Calculations on δ′-NbN in P63/mmc (+2.4% biaxial strain in the (0001) plane) with AM05 yield a resistivity times mean free path, ρλ (in the basal plane) of 19.91 10⁻¹⁶ Ω m², a resistivity times mean free path, ρλ (along c) of 13.61 10⁻¹⁶ Ω m², an energy relative to the unstrained cell of 26.27 meV/atom and a mean in-plane stress, positive in tension of 16.29 GPa.

With r²SCAN, we obtain for RuAl in P-6m2 (on the lattice of RuCu) a resistivity times mean free path, ρλ (in the basal plane) of 7.471 10⁻¹⁶ Ω m² and a resistivity times mean free path, ρλ (along c) of 4.013 10⁻¹⁶ Ω m².

With GGA-PBEsol, we obtain for ZrSi2N3 in P-3m1 a resistivity times mean free path, ρλ (in the basal plane) of 7.118 10⁻¹⁶ Ω m², a resistivity times mean free path, ρλ (along c) of 232.8 10⁻¹⁶ Ω m², a Poisson's ratio (Hill average) of 0.228, a longitudinal speed of sound in a polycrystal of 9.095 km/s, a transverse speed of sound in a polycrystal of 5.399 km/s and an elastic Debye temperature of 848.2 K.

Calculations on WMo3 in P4/mmm with GGA-PBEsol yield a resistivity times mean free path, ρλ (in the basal plane) of 6.460 10⁻¹⁶ Ω m² and a resistivity times mean free path, ρλ (along c) of 6.411 10⁻¹⁶ Ω m².

With r²SCAN, we obtain for AlB2-type niobium diboride in P6/mmm a resistivity times mean free path, ρλ (in the basal plane) of 6.043 10⁻¹⁶ Ω m² and a resistivity times mean free path, ρλ (along c) of 5.931 10⁻¹⁶ Ω m².

With GGA-PBEsol, we obtain for CuRh in P3m1 a resistivity times mean free path, ρλ (in the basal plane) of 6.498 10⁻¹⁶ Ω m² and a resistivity times mean free path, ρλ (along c) of 8.668 10⁻¹⁶ Ω m².

Calculations on TaNbN in P4/nmm with r²SCAN yield a resistivity times mean free path, ρλ (in the basal plane) of 7.099 10⁻¹⁶ Ω m², a resistivity times mean free path, ρλ (along c) of 34.99 10⁻¹⁶ Ω m², a Poisson's ratio (Hill average) of 0.314, a longitudinal speed of sound in a polycrystal of 5.888 km/s, a transverse speed of sound in a polycrystal of 3.065 km/s and an elastic Debye temperature of 433.3 K.

With r²SCAN, we obtain for L10 AuCu in P4/mmm a resistivity times mean free path, ρλ (in the basal plane) of 7.526 10⁻¹⁶ Ω m² and a resistivity times mean free path, ρλ (along c) of 8.778 10⁻¹⁶ Ω m².

With GGA-PBEsol, we obtain for MoGeSi in P4/nmm a resistivity times mean free path, ρλ (in the basal plane) of 60.27 10⁻¹⁶ Ω m², a resistivity times mean free path, ρλ (along c) of 42.49 10⁻¹⁶ Ω m², a Poisson's ratio (Hill average) of 0.172, a longitudinal speed of sound in a polycrystal of 7.332 km/s, a transverse speed of sound in a polycrystal of 4.614 km/s and an elastic Debye temperature of 626.6 K.

Calculations on β-brass (ZnCu) (-1% equibiaxial strain in (111)) with GGA-PBEsol yield a resistivity times mean free path, ρλ (in the basal plane) of 6.982 10⁻¹⁶ Ω m², a resistivity times mean free path, ρλ (along c) of 7.038 10⁻¹⁶ Ω m², an energy relative to the unstrained cell of 2.058 meV/atom and a mean in-plane stress, positive in tension of -2.989 GPa.

With GGA-PBEsol, we obtain for palladium(II) selenide in P63/mmc a resistivity times mean free path, ρλ (in the basal plane) of 16.50 10⁻¹⁶ Ω m² and a resistivity times mean free path, ρλ (along c) of 8.130 10⁻¹⁶ Ω m².

Calculations on TiRhAl2 in P4/mmm (on the lattice of TiAgAl2) with r²SCAN yield a resistivity times mean free path, ρλ (in the basal plane) of 9.522 10⁻¹⁶ Ω m² and a resistivity times mean free path, ρλ (along c) of 16.46 10⁻¹⁶ Ω m².

With DFT-LDA, we obtain for α-tungsten (+2% equibiaxial strain in (111)) a resistivity times mean free path, ρλ (in the basal plane) of 7.914 10⁻¹⁶ Ω m², a resistivity times mean free path, ρλ (along c) of 7.757 10⁻¹⁶ Ω m², an energy relative to the unstrained cell of 20.26 meV/atom and a mean in-plane stress, positive in tension of 10.64 GPa.

Calculations on Hf2TaC2N in P-3m1 with GGA-PBEsol yield a resistivity times mean free path, ρλ (in the basal plane) of 10.11 10⁻¹⁶ Ω m², a resistivity times mean free path, ρλ (along c) of 16.66 10⁻¹⁶ Ω m², a Poisson's ratio (Hill average) of 0.215, a longitudinal speed of sound in a polycrystal of 6.351 km/s, a transverse speed of sound in a polycrystal of 3.827 km/s and an elastic Debye temperature of 557.9 K.

Calculations on MoSb in P-6m2 with GGA-PBEsol yield a resistivity times mean free path, ρλ (in the basal plane) of 14.70 10⁻¹⁶ Ω m² and a resistivity times mean free path, ρλ (along c) of 13.72 10⁻¹⁶ Ω m².

Calculations on hcp cadmium (-0.8% [0001] uniaxial strain) with GGA-PBE yield a resistivity times mean free path, ρλ (in the basal plane) of 12.36 10⁻¹⁶ Ω m² and a resistivity times mean free path, ρλ (along c) of 12.08 10⁻¹⁶ Ω m².

With GGA-PBEsol, we obtain for gamma titanium aluminide (at a pressure of 20 GPa) a resistivity times mean free path, ρλ (in the basal plane) of 7.067 10⁻¹⁶ Ω m² and a resistivity times mean free path, ρλ (along c) of 9.235 10⁻¹⁶ Ω m².

With GGA-PBE, we obtain for Al in Fm-3m (-1% uniaxial strain along [001]) a resistivity times mean free path, ρλ (in the basal plane) of 5.047 10⁻¹⁶ Ω m², a resistivity times mean free path, ρλ (along c) of 5.145 10⁻¹⁶ Ω m², an energy relative to the unstrained cell of 0.715 meV/atom and a uniaxial stress, positive in tension of -1.277 GPa.

With r²SCAN, we obtain for TiMoN2 in P-6m2 a resistivity times mean free path, ρλ (in the basal plane) of 10.43 10⁻¹⁶ Ω m² and a resistivity times mean free path, ρλ (along c) of 14.93 10⁻¹⁶ Ω m².

With GGA-PBEsol, we obtain for L12 Cu3Pt (+0.75% equibiaxial strain in (111)) a resistivity times mean free path, ρλ (in the basal plane) of 9.210 10⁻¹⁶ Ω m², a resistivity times mean free path, ρλ (along c) of 8.116 10⁻¹⁶ Ω m², an energy relative to the unstrained cell of 1.326 meV/atom and a mean in-plane stress, positive in tension of 2.361 GPa.

With GGA-PBEsol, we obtain for germanium monosulfide in P-6m2 a resistivity times mean free path, ρλ (in the basal plane) of 18.62 10⁻¹⁶ Ω m² and a resistivity times mean free path, ρλ (along c) of 12.86 10⁻¹⁶ Ω m².

Calculations on rock-salt HfN in Fm-3m (+3% uniaxial strain along [001], other dimensions held) with optB86b-vdW yield a resistivity times mean free path, ρλ (in the basal plane) of 6.542 10⁻¹⁶ Ω m², a resistivity times mean free path, ρλ (along c) of 7.045 10⁻¹⁶ Ω m², an energy relative to the unstrained cell of 17.62 meV/atom and a uniaxial stress, positive in tension of 15.76 GPa.

Calculations on L12 YPt3 in Pm-3m (+1% biaxial strain in the (001) plane) with GGA-PBEsol yield a resistivity times mean free path, ρλ (in the basal plane) of 10.49 10⁻¹⁶ Ω m², a resistivity times mean free path, ρλ (along c) of 10.23 10⁻¹⁶ Ω m², an energy relative to the unstrained cell of 2.790 meV/atom and a mean in-plane stress, positive in tension of 2.577 GPa.

With GGA-PBEsol, we obtain for MoNbGe4 in P4/mmm a resistivity times mean free path, ρλ (in the basal plane) of 16.33 10⁻¹⁶ Ω m², a resistivity times mean free path, ρλ (along c) of 54.71 10⁻¹⁶ Ω m², a Poisson's ratio (Hill average) of 0.187, a longitudinal speed of sound in a polycrystal of 6.315 km/s, a transverse speed of sound in a polycrystal of 3.918 km/s and an elastic Debye temperature of 517.2 K.